Q: What does DFT (r2SCAN) give for a free-standing 0.42 nm diameter [10-10] nanowire of titanium [P6_3/mmc] (4 atoms per unit cell) (remark: magnetic here, unlike the bulk, perhaps spuriously)?
A: The average change in bond distances from the unrelaxed bulk cut to the optimized geometry is -2.6 % and the maximum wire width measured from nucleus to nucleus is 2.3 Å.

Task: estimate the DFT (r2SCAN) result for a free-standing 0.42 nm diameter [111] nanowire of tantalum mononitride [Fm-3m] (10 atoms per unit cell, composition Ta5N5).
Answer: average change in bond distances from the unrelaxed bulk cut to the optimized geometry -8.6 % and maximum wire width measured from nucleus to nucleus 3.0 Å